DFT results

* amorphous WO₃, OH coverage 4.1 nm⁻² (native WOx model), reaction BuSH → SBu* + H* (by S-H scission; BuSH = butanethiol), surface cell area 1.46 nm²: r2SCAN+rVV10 (remark: one patch of a glass that a learned potential made) length of the new H-O bond in the product 0.97 Å, length of the new S-W bond in the product 2.32 Å
* reaction WBr5(g) + 9/2 SiH4(g) → WSi2(s) + 5/2 SiBr2(g) + 9 H2(g): r2SCAN+rVV10//rev-vdW-DF2 (remark: this method missed its lab check, putting depositions too far uphill) electronic reaction energy -0.22 eV, reaction free energy with each gas at 1 bar (200 °C) -3.94 eV, reaction free energy with each gas at 1 bar (300 °C) -4.64 eV, reaction free energy with each gas at 1 bar (400 °C) -5.36 eV
* Ta (Im-3m), vacancy-mediated migration of silicon, occupying the Ta lattice site, associated with a missing Ta atom: r2SCAN meta-GGA Bader charge of Si (in the lowest state) -1.24 e, magnetic moment of Si (in the lowest state) 0.0 μB, relaxation volume (in the lowest state) -13.2 Å³, shortest Si-Ta distance (in the lowest state) 2.79 Å
* the gas-phase dissociation SFBr → SF + Br: PBE0-D3(BJ)//ωB97X-D3(BJ) (remark: not checked against measurements) bond dissociation energy at 0 K 2.35 eV
* gas-phase dissociative ionization e⁻ + SiMe2(NCO) → SiMe2⁺ + NCO + 2 e⁻: PBE0-D3(BJ)//ωB97X-D3(BJ) (remark: not checked against measurements) thermochemical threshold energy at 0 K 11.82 eV
* D513 Ni2Al3(11-20) with one adsorbed N atom per cell, 135 Å² surface cell: r2SCAN meta-GGA mean Al-N bond length between added atoms and the substrate 1.93 Å, mean Ni-N bond length between added atoms and the substrate 1.85 Å
* CH₂NH₂* → CH₂* + NH₂* on Al-terminated RuAl(100): r2SCAN+rVV10//rev-vdW-DF2 (remark: the same calculation in rev-vdW-DF2 missed its lab check; a stray imaginary mode, so a lower structure may lie near) activation barrier from the adsorbed reactant 1.44 eV
* rhombohedral perovskite AlLaO₃, strontium substituting for lanthanum paired with silicon substituting for aluminum, charge 0, C1 symmetry, atom: the defect's Si, with 6 O as neighbours: PBEsol at r2SCAN's lattice single-atom (Einstein) wavenumber (stiffest axis, with all other atoms held) 481 cm-1
* Mo(110) with 3.6 I/nm² on the terrace, etch step *MoI2 + *I → MoI3(g) (the Mo is an adatom, and takes I from the terrace), 1.12 nm² supercell: transition-state theory on rev-vdW-DF2//r2SCAN+rVV10 (remark: not checked against measurements; a higher saddle may lie on the way; another form of the site takes a further ligand with no barrier; the products lie above the transition state) log10 of the rate constant of crossing the barrier in s⁻¹ (25 °C) 8.3, log10 of the rate constant of crossing the barrier in s⁻¹ (250 °C) 10.0, log10 of the rate constant of crossing the barrier in s⁻¹ (600 °C) 10.9
* 3C-CSi (F-43m), platinum substituting for silicon, charge state +2: r2SCAN meta-GGA on-site force constant of Pt (in any direction) 19.7 eV/Å²
* elementary step CH₂NH* → CH₂N* + H* over the silicon-terminated (021) facet of C49-phase TiSi₂ (axis convention a < c < b): RPBE//rev-vdW-DF2 (remark: the surface itself rearranges) activation barrier from the adsorbed reactant 1.01 eV
* elementary step SiBr₃CH₃* → SiBr₃* + CH₃* over the Si termination of hexagonal MoSi₂(10-11): rev-vdW-DF2 (remark: not checked against measurements; the surface itself rearranges) reaction energy (each species adsorbed separately) -0.40 eV
* amorphous SiO₂ with 4.1×10¹⁴ OH/cm², reaction Ru(tmm)(CO)3 → Ru(tmm)(CO)2* + CO (Ru(tmm)(CO)3 = tricarbonyl(trimethylenemethane)ruthenium) at a full inhibitor layer of trimethoxy(propyl)silane (bound by Si(nPr)(OMe)3 + H* → SiC5H13O2* + CH4O; 2.8 per nm²), A = 1.45 nm², P = 10 Pa: transition-state theory on optB88-vdW//r2SCAN+rVV10 (remark: not checked against measurements; a structure isn't fully relaxed; from a constrained structure, not a true saddle; one patch of a glass that a learned potential made; the final products' energy is unknown; the slab has a lower form; with estimated vibrations) log10 of the net rate per site in s⁻¹, ignoring competing reactions (150 °C) -72.1, log10 of the net rate per site in s⁻¹, ignoring competing reactions (250 °C) -58.6, log10 of the net rate per site in s⁻¹, ignoring competing reactions (350 °C) -49.5
* gaseous MnBr, name: manganese monobromide: binary-encounter-Bethe (BEB) theory on Hartree-Fock orbitals with an ωB97M-V threshold (remark: not checked against measurements; Hartree-Fock's electronic state may differ from DFT's) total electron-impact ionization cross section at 50 eV 8.13 Å², total electron-impact ionization cross section at 70 eV 8.07 Å², total electron-impact ionization cross section at 100 eV 7.53 Å², total electron-impact ionization cross section at 200 eV 5.78 Å², total electron-impact ionization cross section at 500 eV 3.40 Å², total electron-impact ionization cross section at 1000 eV 2.08 Å²
* polar o-HfO₂ (100) (bulk Pmn2_1, free-standing slab, 3 cation layers), bare slab, Miller indices for a 3.4 × 5.1 × 3.8 Å cell: HSE06 on r2SCAN+rVV10 geometries (remark: this method missed its lab check; it may have no barrier to the lower form; only metastable; the k-mesh can miss a band edge) ionisation energy (from the bulk band edge, mean of both faces) 6.67 eV
* gas-phase dissociative ionization e⁻ + B(CH2tBu)Cl2 → BCl2⁺ + CH2tBu + 2 e⁻: r2SCAN-D4//ωB97X-D3(BJ) (remark: not checked against measurements) thermochemical threshold energy at 0 K 11.49 eV
* free-standing (-101) slab of monoclinic (P21/c) Hf₀.₅Zr₀.₅O₂ with 8 cation layers, alternating Hf and Zr planes, 2×1 supercell, clean surfaces: r2SCAN on r2SCAN+rVV10 geometries (remark: not checked against measurements) surface energy (mean of both faces) 1.53 J/m², energy relative to the bulk monoclinic (P21/c) phase 417.4 meV per cation, magnitude of the difference between its faces' vacuum levels 0.00 eV
* α-Al₂O₃, strontium substituting for aluminum, 1E20 defects/cm3 of charge -1, Sr relaxes away from the ideal site, no phonon scattering by carriers, direction-averaged: r2SCAN + T-matrix and Boltzmann transport (remark: this method missed its lab check on dopants that give free carriers; the defect's scattering is probably a little low) lattice thermal conductivity at 300 K (free paths limited by boundaries to 20 nm) 10.4 W/(m K), lattice thermal conductivity at 300 K (free paths limited by boundaries to 100 nm) 16.0 W/(m K), lattice thermal conductivity at 300 K (free paths limited by boundaries to 1000 nm) 22.9 W/(m K)
* adsorbed F₂ on bare Ti(0001), coverage 0.84 per nm², reacted: split into 2 × F (on Ti), 1 F-F bond opened: rev-vdW-DF2 (remark: the same calculation in r2SCAN+rVV10 missed its lab check; the program warned about an electronic state) reactive adsorption energy from the gas (negative if exothermic) -11.11 eV
* bare amorphous InGaZnO4, surface O atom (bonded to Ga, Zn and In, and to Al of the adsorbate; 1.9 Å below the adsorbate-free surface's top heavy atom) beside reacted AlMe3 (split into C2H6Al (on O and Zn) and CH3 (on In)), coverage 0.86 per nm²: HSE06 ΔSCF on r2SCAN+rVV10 geometries (remark: its lab check passed, but had no case like this; one small patch, and a learned potential made the glass; other products may be lower) core-level O 1s binding energy (from the vacuum level of the adsorbate-free surface, calibrated to one measured line) 536.74 eV, core-level O 1s binding-energy shift (relative to the substrate's own line) 0.70 eV
* α-AlF₃(01-12) with one extra AlF₃ formula unit, ligand transfer F* + AlCl(CH3)2 → CH3* + AlFCl(CH3), which hands CH3 to the added Al atom (originally bonded to 5 F), 1.92 nm² supercell: r2SCAN+rVV10 length of the new C-Al bond in the product 1.91 Å
* gaseous AlBrI, name: bromoiodoaluminium: r2SCAN-D4//ωB97X-D3(BJ) (remark: not checked against measurements) vertical ionization energy 8.29 eV, vertical electron affinity 1.72 eV, adiabatic electron affinity 2.33 eV, anion vertical detachment energy 2.76 eV
* free-standing (011) slab of monoclinic (P21/c) ZrO₂ with 8 cation layers, 2 H₂O adsorbed on each surface per 38 Å² cell: r2SCAN on r2SCAN+rVV10 geometries (remark: not checked against measurements; sensitive to the arrangement of H) magnitude of the difference between its faces' vacuum levels 0.01 eV
* decomposition of surface-bound NHN to surface-bound NH and nitrogen adatom on Cu(111): RPBE//rev-vdW-DF2 activation barrier from the adsorbed reactant 1.55 eV
* amorphous In-Ga-Zn oxide (In:Ga:Zn = 1:3:2), Ga atom (bonded to 4 O; 3.45 Å from the defect) at an O vacancy holding two H (charge +2; as one H on metal and a hydroxyl; the missing O was bonded to 1 In, 1 Ga and 2 Zn; nearest metals Ga at 1.7 Å, Zn at 2.1 Å, Zn at 2.3 Å, In at 2.8 Å and Ga at 3.5 Å): LAK on r2SCAN geometries (remark: such values missed their lab check; a learned potential made the glass) quadrupole coupling C_Q of ⁷¹Ga 18.4 MHz
* rutile TiO₂ with 2 Ti replaced by Al and 1 oxygen vacancy in a supercell of 16 formula units, lowest-energy config. found, (001) film, ε_biaxial = +1%, SG Cm, ideal rutile axes a ≤ b: GGA-PBEsol (remark: the same calculation in r2SCAN+rVV10 missed its lab check; the rutile cell can't hold a distortion that may lower it; functionals disagree on whether it's polar; the cell is polar, so this may be a frozen ferroelectric's response; r2SCAN+rVV10 missed a lab check of how strain shifts anatase's soft mode; undoped rutile TiO2 comes out much too soft) soft-mode frequency along a 60 cm-1, soft-mode frequency along b 60 cm-1, soft-mode frequency along c 92 cm-1, soft-mode share of the ionic permittivity along a 0.62, soft-mode share of the ionic permittivity along b 0.62, soft-mode share of the ionic permittivity along c 0.39
* Ge, cobalt substitutional, spin magnetic moments of 1 and 2 μB in charge states 0 and -1, respectively: r2SCAN meta-GGA (remark: may be a broken-symmetry spin state; depends on the cell's size; the carrier changes its orbital on the way; such barriers missed their lab check, and real ones can be far lower) Marcus capture barrier (electron capture at charge 0) 0.68 eV, Marcus capture barrier (hole capture at charge -1) 0.18 eV
* the transition state of the gas-phase reaction HfCp2Cl2 + Si(NH2)3 → HfCp2Cl + SiCl(NH2)3, doublet path; second reactant: a molecular model of a K centre, which is a threefold Si with an unpaired electron; surface modeled: silicon nitride: ωB97X-D3(BJ) Hf-Cl distance (breaking bond) 2.41 Å, Hf-Cl Mayer bond order (breaking bond) 0.91, Si-Cl distance (forming bond) 2.82 Å, Si-Cl Mayer bond order (forming bond) 0.24
* gaseous Hf(NMe2)(OEt), name: (dimethylamido)(ethoxo)hafnium: PBE0-D3(BJ)//ωB97X-D3(BJ) (remark: not checked against measurements) vertical ionization energy 6.02 eV, adiabatic ionization energy 5.69 eV
* wurtzite BeO (P63mc), P on O's site, neutral, 1 unpaired electron, 1e20 defects/cm³: HSE06 (partly with r2SCAN force constants) + T-matrix and Boltzmann transport (remark: the same calculation in r2SCAN missed its lab check; leaves out scattering by the defect's spin or reorientation; the change in the bonds probably reaches beyond the atoms calculated; from a small supercell, whose images affect the defect strongly) mean phonon-defect scattering rate from the mass change alone (3 THz) 0.14 ns⁻¹, mean phonon-defect scattering rate from the mass change alone (4 THz) 0.50 ns⁻¹, mean phonon-defect scattering rate from the mass change alone (6 THz) 3.5 ns⁻¹, mean phonon-defect scattering rate from the mass change alone (8 THz) 20 ns⁻¹, mean phonon-defect scattering rate from the mass change alone (12 THz) 40 ns⁻¹, mean phonon-defect scattering rate from the mass change alone (16 THz) 41 ns⁻¹
* W (Im-3m), substitutional Hf on the W site at the maximum of the generalized stacking fault energy (GSFE) curve for 1/2[1-11] slip on the (110) plane: PBEsol on r2SCAN geometries (remark: not checked against measurements) segregation energy (on the site nearest the fault plane, negative if bound) -0.173 eV
* [VOF₂(OH)(H₂O)]⁻ in aqueous solution, distorted trigonal bipyramidal, doublet: ωB97M-V/SMD//B3LYP-D4 with no outer waters spin population on V 1.06